Relaxed structures from a DFT study of an adlayer of Cp on Al/Cu-terminated η2-CuAl(001) (axes b < c < a)

They can include metastable forms and reference structures, such as a clean host or a free molecule. Learned potentials proposed many of the starting structures, and made any amorphous part.

A slab (Al72C35Cu66H35), relaxed in rev-vdW-DF2 with the first 96 atoms held:
208
Lattice="12.7364 0 0 -3.9308 11.6078 0 0 0 30" pbc="T T F"
Al 2.988 1.012 6
Al 9.356 1.012 6
Cu 0.957 2.48 6.026
Cu 7.325 2.48 6.026
Al 1.677 4.881 6
Al 8.045 4.881 6
Cu -0.354 6.35 6.026
Cu 6.015 6.35 6.026
Al 0.367 8.75 6
Al 6.735 8.75 6
Cu -1.664 10.219 6.026
Cu 4.704 10.219 6.026
Al 0.236 0.08 6.053
Al 6.604 0.08 6.053
Al -1.074 3.949 6.053
Al 5.294 3.949 6.053
Al -2.385 7.819 6.053
Al 3.984 7.819 6.053
Cu 3.058 3.192 7.314
Cu 9.426 3.192 7.314
Cu 1.748 7.061 7.314
Cu 8.116 7.061 7.314
Cu 0.438 10.931 7.314
Cu 6.806 10.931 7.314
Cu 5.284 1.789 7.399
Cu 11.652 1.789 7.399
Cu 3.973 5.659 7.399
Cu 10.341 5.659 7.399
Cu 2.663 9.528 7.399
Cu 9.031 9.528 7.399
Al 0.909 2.464 8.638
Al 7.277 2.464 8.638
Al -0.401 6.334 8.638
Al 5.967 6.334 8.638
Al -1.711 10.203 8.638
Al 4.657 10.203 8.638
Al 3.487 1.181 8.86
Al 9.855 1.181 8.86
Al 2.177 5.05 8.86
Al 8.545 5.05 8.86
Al 0.866 8.919 8.86
Al 7.235 8.919 8.86
Al 4.754 3.767 9.083
Al 11.123 3.767 9.083
Al 3.444 7.636 9.083
Al 9.812 7.636 9.083
Al 2.134 11.505 9.083
Al 8.502 11.505 9.083
Cu 1.69 0.572 10.321
Cu 8.059 0.572 10.321
Cu 0.38 4.442 10.321
Cu 6.748 4.442 10.321
Cu -0.93 8.311 10.321
Cu 5.438 8.311 10.321
Cu 2.605 3.039 10.406
Cu 8.974 3.039 10.406
Cu 1.295 6.908 10.406
Cu 7.663 6.908 10.406
Cu -0.015 10.777 10.406
Cu 6.353 10.777 10.406
Al 3.986 1.35 11.72
Al 10.354 1.35 11.72
Al 0.37 2.282 11.668
Al 6.738 2.282 11.668
Cu 4.707 3.75 11.694
Cu 11.075 3.75 11.694
Al 2.676 5.219 11.72
Al 9.044 5.219 11.72
Al -0.941 6.151 11.668
Al 5.427 6.151 11.668
Cu 3.397 7.62 11.694
Cu 9.765 7.62 11.694
Al 1.366 9.088 11.72
Al 7.734 9.088 11.72
Al -2.251 10.02 11.668
Al 4.117 10.02 11.668
Cu 2.086 11.489 11.694
Cu 8.455 11.489 11.694
Cu 1.75 0.593 12.982
Cu 8.119 0.593 12.982
Cu 0.44 4.462 12.982
Cu 6.808 4.462 12.982
Cu -0.87 8.331 12.982
Cu 5.498 8.331 12.982
Cu 2.666 3.059 13.067
Cu 9.034 3.059 13.067
Cu 1.355 6.928 13.067
Cu 7.723 6.928 13.067
Cu 0.045 10.798 13.067
Cu 6.413 10.798 13.067
Al 4.659 3.734 14.305
Al 11.028 3.734 14.305
Al 3.349 7.604 14.305
Al 9.717 7.604 14.305
Al 2.039 11.473 14.305
Al 8.407 11.473 14.305
Al 0.885 2.447 14.543
Al 7.15 2.435 14.495
Al 5.93 6.28 14.534
Al 4.59 10.211 14.508
Al -0.421 6.358 14.636
Al 3.488 1.191 14.698
Al 9.791 1.195 14.726
Al 2.162 5.043 14.709
Al 0.85 8.911 14.697
Al 7.238 8.922 14.681
Al -1.663 10.2 14.656
Al 8.47 4.973 14.938
Cu 11.808 1.829 15.943
Cu 5.034 8.182 15.944
Cu 2.82 9.626 16.026
Cu 1.267 0.415 16.118
Cu 7.584 0.402 16.136
Cu 5.449 1.883 16.145
Cu -0.038 4.318 16.085
Cu 10.522 5.649 16.123
Cu 4.167 5.686 16.083
Cu 9.234 9.611 16.081
Cu 6.304 4.332 16.213
Cu -1.386 8.161 16.23
Cu 3.351 1.156 17.142
Al 7.826 2.647 17.121
Al 9.043 7.334 17.091
Cu 7.115 8.914 17.126
Cu 9.723 1.068 17.185
Cu 2.084 4.971 17.171
Cu 0.732 8.954 17.155
Al 2.809 7.451 17.269
Al 5.016 10.264 17.34
Al 7.846 11.32 17.275
Al 1.247 2.591 17.387
Al 10.569 3.445 17.392
Al 6.301 6.555 17.377
Al 0.09 6.539 17.579
Al 1.569 11.314 17.625
Al 4.149 3.587 17.69
Cu 8.505 4.971 17.702
Al -1.327 10.412 17.704
H -0.839 5.021 19.279
C 4.192 7.197 19.438
C 3.661 8.484 19.401
H 9.212 8.748 19.398
C 4.752 9.437 19.425
C 11.617 0.471 19.477
C 0.141 1.133 19.541
C 10.602 1.471 19.493
C -0.077 2.517 19.507
C 11.231 2.749 19.47
H 7.028 4.738 19.538
C -0.2 5.869 19.524
C 5.626 7.292 19.466
H 2.613 8.749 19.521
C 5.947 8.677 19.546
C 5.855 0.081 19.648
H 4.919 0.674 19.625
H 3.096 1.571 19.646
H 7.293 1.833 19.569
H 5.507 2.816 19.555
H 3.638 6.269 19.562
H -0.912 9.264 19.608
H 1.099 0.633 19.659
H 9.546 1.285 19.689
C 4.551 3.329 19.742
C -1.698 10.039 19.728
H 0.662 3.269 19.783
C 8.064 4.935 19.835
H 6.938 9.075 19.766
H 4.631 10.462 19.796
H 7.535 11.039 19.762
H 10.733 3.625 19.907
H 1.832 4.883 19.855
H 6.271 6.526 19.896
H 8.173 7.202 19.977
C -3.008 9.452 20.047
C 6.985 0.919 20.078
C 1.133 5.686 20.092
H -1.794 7.329 20.101
C 3.436 2.463 20.175
C -0.773 6.994 20.227
C 8.455 6.238 20.383
H 8.466 2.9 20.73
H 1.1 9.86 20.719
C 1.846 10.649 20.692
C 8.644 3.968 20.753
C 4.64 4.333 20.814
H 5.439 5.06 20.928
C -1.406 10.895 20.897
C 1.346 6.69 21.02
C 0.168 7.495 21.109
H -0.486 11.446 21.063
C 7.52 0.416 21.235
C 2.884 2.964 21.326
C 9.29 9.921 21.257
C 9.248 6.045 21.489
H 2.258 6.841 21.596
C 2.834 10.851 21.615
C 3.648 4.115 21.732
C 9.361 4.633 21.724
H 8.356 0.831 21.8
H 0.018 8.336 21.786
H 8.352 9.664 21.753
C -2.447 10.819 21.785
H 2.022 2.554 21.853
H 9.718 6.828 22.082
H 9.902 4.171 22.55
H 3.033 10.234 22.491
H 3.473 4.696 22.637
H -2.509 11.339 22.741

A slab (Al72C35Cu66H35), relaxed in rev-vdW-DF2 with the first 96 atoms held:
208
Lattice="12.7364 0 0 -3.9308 11.6078 0 0 0 30" pbc="T T F"
Al 2.988 1.012 6
Al 9.356 1.012 6
Cu 0.957 2.48 6.026
Cu 7.325 2.48 6.026
Al 1.677 4.881 6
Al 8.045 4.881 6
Cu -0.354 6.35 6.026
Cu 6.015 6.35 6.026
Al 0.367 8.75 6
Al 6.735 8.75 6
Cu -1.664 10.219 6.026
Cu 4.704 10.219 6.026
Al 0.236 0.08 6.053
Al 6.604 0.08 6.053
Al -1.074 3.949 6.053
Al 5.294 3.949 6.053
Al -2.385 7.819 6.053
Al 3.984 7.819 6.053
Cu 3.058 3.192 7.314
Cu 9.426 3.192 7.314
Cu 1.748 7.061 7.314
Cu 8.116 7.061 7.314
Cu 0.438 10.931 7.314
Cu 6.806 10.931 7.314
Cu 5.284 1.789 7.399
Cu 11.652 1.789 7.399
Cu 3.973 5.659 7.399
Cu 10.341 5.659 7.399
Cu 2.663 9.528 7.399
Cu 9.031 9.528 7.399
Al 0.909 2.464 8.638
Al 7.277 2.464 8.638
Al -0.401 6.334 8.638
Al 5.967 6.334 8.638
Al -1.711 10.203 8.638
Al 4.657 10.203 8.638
Al 3.487 1.181 8.86
Al 9.855 1.181 8.86
Al 2.177 5.05 8.86
Al 8.545 5.05 8.86
Al 0.866 8.919 8.86
Al 7.235 8.919 8.86
Al 4.754 3.767 9.083
Al 11.123 3.767 9.083
Al 3.444 7.636 9.083
Al 9.812 7.636 9.083
Al 2.134 11.505 9.083
Al 8.502 11.505 9.083
Cu 1.69 0.572 10.321
Cu 8.059 0.572 10.321
Cu 0.38 4.442 10.321
Cu 6.748 4.442 10.321
Cu -0.93 8.311 10.321
Cu 5.438 8.311 10.321
Cu 2.605 3.039 10.406
Cu 8.974 3.039 10.406
Cu 1.295 6.908 10.406
Cu 7.663 6.908 10.406
Cu -0.015 10.777 10.406
Cu 6.353 10.777 10.406
Al 3.986 1.35 11.72
Al 10.354 1.35 11.72
Al 0.37 2.282 11.668
Al 6.738 2.282 11.668
Cu 4.707 3.75 11.694
Cu 11.075 3.75 11.694
Al 2.676 5.219 11.72
Al 9.044 5.219 11.72
Al -0.941 6.151 11.668
Al 5.427 6.151 11.668
Cu 3.397 7.62 11.694
Cu 9.765 7.62 11.694
Al 1.366 9.088 11.72
Al 7.734 9.088 11.72
Al -2.251 10.02 11.668
Al 4.117 10.02 11.668
Cu 2.086 11.489 11.694
Cu 8.455 11.489 11.694
Cu 1.75 0.593 12.982
Cu 8.119 0.593 12.982
Cu 0.44 4.462 12.982
Cu 6.808 4.462 12.982
Cu -0.87 8.331 12.982
Cu 5.498 8.331 12.982
Cu 2.666 3.059 13.067
Cu 9.034 3.059 13.067
Cu 1.355 6.928 13.067
Cu 7.723 6.928 13.067
Cu 0.045 10.798 13.067
Cu 6.413 10.798 13.067
Al 4.659 3.734 14.305
Al 11.028 3.734 14.305
Al 3.349 7.604 14.305
Al 9.717 7.604 14.305
Al 2.039 11.473 14.305
Al 8.407 11.473 14.305
Al 7.209 2.408 14.52
Al 5.876 6.358 14.514
Al 0.929 2.485 14.642
Al -0.367 6.32 14.639
Al -1.735 10.193 14.554
Al 4.586 10.168 14.605
Al 3.468 1.164 14.693
Al 2.156 5.054 14.712
Al 8.529 5.056 14.704
Al 0.864 8.931 14.73
Al 7.185 8.885 14.724
Al 9.776 1.143 14.84
Cu 6.342 4.312 15.94
Cu 11.813 1.848 16.027
Cu 9.203 9.545 15.978
Cu 1.231 0.424 16.126
Cu 5.453 1.77 16.058
Cu 4.132 5.74 16.064
Cu 10.507 5.774 16.065
Cu -1.343 8.141 16.086
Cu 7.599 0.405 16.2
Cu -0.069 4.281 16.202
Cu 4.926 8.178 16.234
Cu 2.825 9.589 16.221
Al 10.333 3.535 17.023
Al 7.69 11.198 16.95
Cu 3.348 1.064 17.145
Cu 2.062 4.954 17.181
Cu 8.391 5.06 17.17
Cu 0.761 8.696 17.18
Cu 7.07 8.861 17.184
Al 7.591 2.637 17.336
Al 4.135 3.524 17.266
Al 6.371 6.451 17.28
Cu 9.691 1.214 17.42
Al 9.171 7.483 17.383
Al -1.391 10.26 17.432
Al 1.298 2.597 17.638
Al 5.023 10.393 17.588
Al 1.399 11.23 17.647
Al -0.101 6.373 17.711
Al 2.896 7.312 17.717
H 0.533 0.865 19.247
H 11.114 0.964 19.266
C 5.515 3.41 19.349
C 6.917 3.057 19.355
H 10.684 4.198 19.4
C 9.482 7.978 19.415
H -1.083 8.516 19.404
H 4.704 2.698 19.506
C 7.645 4.279 19.513
C 5.407 4.799 19.468
C 6.723 5.35 19.534
C -2.108 8.857 19.468
H 2.856 10.886 19.516
C 10.096 0.759 19.602
H 3.181 1.141 19.633
C 1.003 1.802 19.559
H 0.373 5.156 19.591
H 4.474 5.347 19.556
H 0.961 8.936 19.574
H 6.297 10.164 19.591
H 7.308 2.1 19.708
H 8.703 4.363 19.735
C -0.506 5.824 19.705
H 9.598 6.929 19.723
C 5.612 11.004 19.727
C 1.782 11.057 19.702
H 6.964 6.367 19.829
C 3.347 7.485 19.751
H 2.704 8.389 19.788
H 5.329 8.566 19.776
C 8.368 8.782 19.882
C -2.528 10.132 19.856
C 2.399 1.808 20
C -1.704 5.03 20.017
H 7.372 8.399 20.097
C 1.011 9.876 20.127
C 8.804 10.081 20.106
H -1.876 10.97 20.093
C 4.683 7.843 20.258
C 0.318 2.701 20.467
H -0.752 2.867 20.491
H 8.207 10.904 20.491
C 9.509 1.532 20.624
H 1.92 5.968 20.697
C 2.869 6.487 20.737
C 5.443 0.429 20.763
H 9.743 2.573 20.843
C 4.726 11.036 20.849
H 5.906 1.403 20.859
C -0.374 6.714 20.878
C 2.535 2.744 21.008
H 0.431 7.425 21.037
C 10.508 5.422 21.221
H 4.171 10.183 21.235
C 1.245 3.289 21.303
C 0.319 10.163 21.278
C 8.624 0.724 21.366
C 4.939 7.172 21.423
H 3.463 3.015 21.51
H 9.622 5.018 21.712
C 3.812 6.321 21.715
C 0.647 11.501 21.68
C -1.396 6.476 21.754
H -0.374 9.5 21.794
H 5.843 7.25 22.028
H 1.028 4.037 22.065
H 8.02 1.051 22.21
H 4.188 0.398 22.564
H 3.736 5.643 22.565
H -1.568 6.994 22.698

A slab (Al72C35Cu66H35), relaxed in rev-vdW-DF2 with the first 96 atoms held:
208
Lattice="12.7364 0 0 -3.9308 11.6078 0 0 0 30" pbc="T T F"
Al 2.988 1.012 6
Al 9.356 1.012 6
Cu 0.957 2.48 6.026
Cu 7.325 2.48 6.026
Al 1.677 4.881 6
Al 8.045 4.881 6
Cu -0.354 6.35 6.026
Cu 6.015 6.35 6.026
Al 0.367 8.75 6
Al 6.735 8.75 6
Cu -1.664 10.219 6.026
Cu 4.704 10.219 6.026
Al 0.236 0.08 6.053
Al 6.604 0.08 6.053
Al -1.074 3.949 6.053
Al 5.294 3.949 6.053
Al -2.385 7.819 6.053
Al 3.984 7.819 6.053
Cu 3.058 3.192 7.314
Cu 9.426 3.192 7.314
Cu 1.748 7.061 7.314
Cu 8.116 7.061 7.314
Cu 0.438 10.931 7.314
Cu 6.806 10.931 7.314
Cu 5.284 1.789 7.399
Cu 11.652 1.789 7.399
Cu 3.973 5.659 7.399
Cu 10.341 5.659 7.399
Cu 2.663 9.528 7.399
Cu 9.031 9.528 7.399
Al 0.909 2.464 8.638
Al 7.277 2.464 8.638
Al -0.401 6.334 8.638
Al 5.967 6.334 8.638
Al -1.711 10.203 8.638
Al 4.657 10.203 8.638
Al 3.487 1.181 8.86
Al 9.855 1.181 8.86
Al 2.177 5.05 8.86
Al 8.545 5.05 8.86
Al 0.866 8.919 8.86
Al 7.235 8.919 8.86
Al 4.754 3.767 9.083
Al 11.123 3.767 9.083
Al 3.444 7.636 9.083
Al 9.812 7.636 9.083
Al 2.134 11.505 9.083
Al 8.502 11.505 9.083
Cu 1.69 0.572 10.321
Cu 8.059 0.572 10.321
Cu 0.38 4.442 10.321
Cu 6.748 4.442 10.321
Cu -0.93 8.311 10.321
Cu 5.438 8.311 10.321
Cu 2.605 3.039 10.406
Cu 8.974 3.039 10.406
Cu 1.295 6.908 10.406
Cu 7.663 6.908 10.406
Cu -0.015 10.777 10.406
Cu 6.353 10.777 10.406
Al 3.986 1.35 11.72
Al 10.354 1.35 11.72
Al 0.37 2.282 11.668
Al 6.738 2.282 11.668
Cu 4.707 3.75 11.694
Cu 11.075 3.75 11.694
Al 2.676 5.219 11.72
Al 9.044 5.219 11.72
Al -0.941 6.151 11.668
Al 5.427 6.151 11.668
Cu 3.397 7.62 11.694
Cu 9.765 7.62 11.694
Al 1.366 9.088 11.72
Al 7.734 9.088 11.72
Al -2.251 10.02 11.668
Al 4.117 10.02 11.668
Cu 2.086 11.489 11.694
Cu 8.455 11.489 11.694
Cu 1.75 0.593 12.982
Cu 8.119 0.593 12.982
Cu 0.44 4.462 12.982
Cu 6.808 4.462 12.982
Cu -0.87 8.331 12.982
Cu 5.498 8.331 12.982
Cu 2.666 3.059 13.067
Cu 9.034 3.059 13.067
Cu 1.355 6.928 13.067
Cu 7.723 6.928 13.067
Cu 0.045 10.798 13.067
Cu 6.413 10.798 13.067
Al 4.659 3.734 14.305
Al 11.028 3.734 14.305
Al 3.349 7.604 14.305
Al 9.717 7.604 14.305
Al 2.039 11.473 14.305
Al 8.407 11.473 14.305
Al 7.213 2.409 14.528
Al 5.883 6.365 14.528
Al -0.379 6.321 14.625
Al -1.728 10.217 14.59
Al 4.596 10.154 14.618
Al 3.468 1.159 14.695
Al 0.942 2.468 14.667
Al 2.153 5.056 14.687
Al 8.539 5.052 14.684
Al 0.853 8.923 14.743
Al 7.189 8.881 14.71
Al 9.761 1.144 14.846
Cu 6.359 4.318 15.943
Cu 5.437 1.796 16.049
Cu 11.791 1.842 16.024
Cu 4.12 5.71 16.03
Cu 9.185 9.561 15.987
Cu 10.509 5.783 16.062
Cu -1.351 8.155 16.077
Cu 1.181 0.406 16.213
Cu 7.586 0.397 16.226
Cu -0.092 4.283 16.182
Cu 2.809 9.574 16.19
Cu 4.885 8.138 16.274
Al 7.584 11.18 16.905
Al 10.31 3.518 16.999
Cu 3.286 1.16 17.145
Cu 2.062 4.876 17.133
Cu 8.41 5.086 17.141
Cu 0.746 8.703 17.209
Cu 7.04 8.833 17.165
Al 6.362 6.429 17.306
Cu 9.648 1.188 17.44
Al 7.572 2.672 17.373
Al 4.219 3.565 17.372
Al 9.185 7.521 17.409
Al -1.415 10.243 17.517
Al 1.291 11.232 17.511
Al 4.981 10.32 17.624
Al 1.189 2.6 17.677
Al -0.132 6.376 17.705
Al 2.838 7.223 17.673
H 11.36 0.189 19.223
H 6.79 0.298 19.182
H 10.28 4.487 19.222
H 0.318 1.055 19.31
C 5.319 3.926 19.284
H 2.539 9.338 19.324
C 10.288 0.297 19.398
C 5.716 5.303 19.42
C 9.67 8.137 19.377
C 6.525 3.145 19.471
H 0.162 4.925 19.474
H 5.034 6.148 19.499
H -0.942 8.864 19.549
C -1.999 9.138 19.513
C 1.909 11.459 19.499
H 2.96 1.161 19.588
C 0.839 1.968 19.634
H 9.926 7.091 19.625
H 6.554 2.087 19.709
H 4.358 3.592 19.707
C 7.589 4.029 19.734
C 7.097 5.354 19.692
C -0.596 5.711 19.662
H 1.96 7.576 19.748
C 2.938 7.063 19.792
C 1.905 10.048 19.831
C 5.524 10.745 19.768
C 10.822 5.114 19.929
H 7.675 6.241 19.933
H 5.968 9.749 19.857
H 8.595 3.732 20.002
C 8.52 8.729 20.019
C 9.775 1.418 20.094
C 2.223 1.782 20.092
H 10.218 2.409 20.073
H 2.12 4.95 20.081
H 7.549 8.247 20.143
C -2.531 10.239 20.211
C 2.789 5.736 20.423
C 5.03 0.48 20.523
H 4.224 8.783 20.535
C 8.839 10.001 20.482
H -1.971 11.115 20.527
H 4.854 1.544 20.632
C 0.213 2.761 20.693
H -0.826 3.068 20.731
C 3.902 7.761 20.667
C 4.603 11.235 20.75
C 8.704 0.999 20.912
C -0.303 6.452 20.903
C 1.086 9.841 20.928
H 8.172 10.681 21.009
H 0.645 6.927 21.124
C 10.379 5.494 21.172
C 2.405 2.469 21.268
H 3.854 10.642 21.271
H 0.866 8.892 21.409
C 0.591 11.11 21.355
C 3.579 5.675 21.541
H 8.105 1.638 21.558
C 1.153 3.069 21.644
H 9.425 5.232 21.631
C 4.277 6.928 21.687
H 3.33 2.533 21.84
C -1.351 6.333 21.774
H 3.675 4.824 22.212
H -0.084 11.276 22.195
H 0.984 3.684 22.527
H 4.986 7.168 22.481
H -1.418 6.783 22.764

A slab (Al72C35Cu66H35), relaxed in rev-vdW-DF2 with the first 96 atoms held:
208
Lattice="12.7364 0 0 -3.9308 11.6078 0 0 0 30" pbc="T T F"
Al 2.988 1.012 6
Al 9.356 1.012 6
Cu 0.957 2.48 6.026
Cu 7.325 2.48 6.026
Al 1.677 4.881 6
Al 8.045 4.881 6
Cu -0.354 6.35 6.026
Cu 6.015 6.35 6.026
Al 0.367 8.75 6
Al 6.735 8.75 6
Cu -1.664 10.219 6.026
Cu 4.704 10.219 6.026
Al 0.236 0.08 6.053
Al 6.604 0.08 6.053
Al -1.074 3.949 6.053
Al 5.294 3.949 6.053
Al -2.385 7.819 6.053
Al 3.984 7.819 6.053
Cu 3.058 3.192 7.314
Cu 9.426 3.192 7.314
Cu 1.748 7.061 7.314
Cu 8.116 7.061 7.314
Cu 0.438 10.931 7.314
Cu 6.806 10.931 7.314
Cu 5.284 1.789 7.399
Cu 11.652 1.789 7.399
Cu 3.973 5.659 7.399
Cu 10.341 5.659 7.399
Cu 2.663 9.528 7.399
Cu 9.031 9.528 7.399
Al 0.909 2.464 8.638
Al 7.277 2.464 8.638
Al -0.401 6.334 8.638
Al 5.967 6.334 8.638
Al -1.711 10.203 8.638
Al 4.657 10.203 8.638
Al 3.487 1.181 8.86
Al 9.855 1.181 8.86
Al 2.177 5.05 8.86
Al 8.545 5.05 8.86
Al 0.866 8.919 8.86
Al 7.235 8.919 8.86
Al 4.754 3.767 9.083
Al 11.123 3.767 9.083
Al 3.444 7.636 9.083
Al 9.812 7.636 9.083
Al 2.134 11.505 9.083
Al 8.502 11.505 9.083
Cu 1.69 0.572 10.321
Cu 8.059 0.572 10.321
Cu 0.38 4.442 10.321
Cu 6.748 4.442 10.321
Cu -0.93 8.311 10.321
Cu 5.438 8.311 10.321
Cu 2.605 3.039 10.406
Cu 8.974 3.039 10.406
Cu 1.295 6.908 10.406
Cu 7.663 6.908 10.406
Cu -0.015 10.777 10.406
Cu 6.353 10.777 10.406
Al 3.986 1.35 11.72
Al 10.354 1.35 11.72
Al 0.37 2.282 11.668
Al 6.738 2.282 11.668
Cu 4.707 3.75 11.694
Cu 11.075 3.75 11.694
Al 2.676 5.219 11.72
Al 9.044 5.219 11.72
Al -0.941 6.151 11.668
Al 5.427 6.151 11.668
Cu 3.397 7.62 11.694
Cu 9.765 7.62 11.694
Al 1.366 9.088 11.72
Al 7.734 9.088 11.72
Al -2.251 10.02 11.668
Al 4.117 10.02 11.668
Cu 2.086 11.489 11.694
Cu 8.455 11.489 11.694
Cu 1.75 0.593 12.982
Cu 8.119 0.593 12.982
Cu 0.44 4.462 12.982
Cu 6.808 4.462 12.982
Cu -0.87 8.331 12.982
Cu 5.498 8.331 12.982
Cu 2.666 3.059 13.067
Cu 9.034 3.059 13.067
Cu 1.355 6.928 13.067
Cu 7.723 6.928 13.067
Cu 0.045 10.798 13.067
Cu 6.413 10.798 13.067
Al 4.659 3.734 14.305
Al 11.028 3.734 14.305
Al 3.349 7.604 14.305
Al 9.717 7.604 14.305
Al 2.039 11.473 14.305
Al 8.407 11.473 14.305
Al 7.168 2.439 14.519
Al 5.92 6.289 14.545
Al 4.576 10.196 14.496
Al 0.889 2.461 14.566
Al -0.39 6.357 14.641
Al -1.685 10.187 14.633
Al 3.467 1.183 14.73
Al 9.793 1.169 14.741
Al 2.159 5.041 14.715
Al 0.851 8.921 14.691
Al 7.221 8.928 14.691
Al 8.467 4.973 14.916
Cu 11.813 1.809 15.972
Cu 5.022 8.165 15.984
Cu 2.822 9.607 16.03
Cu 1.261 0.412 16.109
Cu 7.59 0.413 16.112
Cu 5.426 1.861 16.116
Cu -0.05 4.315 16.13
Cu 4.157 5.663 16.08
Cu 10.514 5.689 16.058
Cu 9.212 9.63 16.067
Cu 6.3 4.321 16.204
Cu -1.387 8.142 16.209
Al 9.011 7.354 17.025
Al 10.432 3.474 17.132
Cu 0.75 8.857 17.142
Cu 7.105 8.912 17.139
Cu 3.314 1.131 17.206
Cu 9.697 1.122 17.222
Al 7.714 2.632 17.238
Cu 2.095 4.904 17.184
Al 2.837 7.427 17.316
Al 5.098 10.308 17.253
Al 6.309 6.515 17.414
Al 7.856 11.329 17.357
Al 1.18 2.552 17.474
Al 1.447 11.308 17.535
Cu 8.426 5.032 17.638
Al 0.064 6.493 17.634
Al 4.15 3.505 17.686
Al -1.365 10.318 17.669
H 3.017 10.453 18.821
H -0.795 4.902 19.308
H 9.195 8.417 19.295
C 11.885 0.289 19.446
H 3.641 6.08 19.447
C 4.254 6.975 19.418
C 5.695 6.984 19.405
C 2.353 11.129 19.39
H 1.362 0.606 19.513
C 0.368 1.039 19.507
H 4.084 0.996 19.542
H 5.807 3.031 19.502
H 9.959 5.149 19.483
H -0.964 9.021 19.504
H 7.711 1.255 19.554
C -0.227 5.794 19.585
C 3.798 8.278 19.599
C -1.764 9.778 19.647
C 10.816 1.227 19.702
C 0.054 2.398 19.675
C 4.732 3.171 19.684
H 1.861 4.891 19.7
C 6.084 8.349 19.659
C 4.937 9.146 19.727
C 11.365 2.504 19.81
C 8.913 5.055 19.782
H 6.298 6.156 19.801
H 2.765 8.555 19.787
H 7.102 8.681 19.848
H 7.926 10.849 19.757
H 9.785 0.948 19.918
H 8.654 2.815 19.853
C 3.92 1.982 19.979
H 0.763 3.176 19.958
C -3.046 9.128 19.957
C 7.036 0.58 20.069
H 10.823 3.389 20.134
C 1.151 5.638 20.055
H 4.895 10.188 20.05
C 8.369 3.782 20.248
H 1.012 9.561 20.343
C -0.818 6.785 20.469
H -1.86 7.082 20.47
C 1.643 10.438 20.472
C 4.356 4.127 20.72
C 8.406 6.041 20.714
H 8.688 7.086 20.739
C -1.494 10.593 20.847
H 4.849 5.074 20.905
C 3.066 2.272 21.027
H -0.59 11.169 21.007
C 1.375 6.55 21.067
C 9.252 9.527 21.192
C 7.541 4.014 21.328
C 0.156 7.255 21.326
C 6.764 0.542 21.412
H 2.331 1.599 21.462
C 3.348 3.593 21.492
C 7.58 5.415 21.626
H 2.314 6.697 21.599
H 8.335 9.215 21.694
C -2.518 10.447 21.741
C 1.917 11.064 21.66
H 6.944 3.277 21.857
H 0.013 8.024 22.085
H 7.174 1.202 22.174
H 2.849 4.086 22.326
H 7.051 5.9 22.447
H 1.511 10.795 22.636
H -2.597 10.932 22.714
